r2SCAN meta-GGA gives Hf₃ZrO₈ (P1, no. 1) a calculated E_g^dir of 4.474 eV.

PBE+D3 gives double perovskite Cs₂AgInF₆ a calculated E_g^dir of 2.175 eV.